Calculated properties

* wurtzite AlN [P63mc], Na on Al's site, charge +1, spin 3/2, about C3v symmetry, nucleus: N with 4 Al at 1.87 to 1.90 Å, 2.85 Å from the atom with the most spin, mean of 6 alike: DD-PBE0 on HSE06 geometries isotropic ¹⁴N hyperfine coupling a 1.00 MHz, axial ¹⁴N hyperfine coupling b (A∥ = a + 2b) 0.89 MHz, quadrupole coupling eQVzz/h of ¹⁴N -0.07 MHz, net spin on the atom (in its Voronoi cell) 0.045 electrons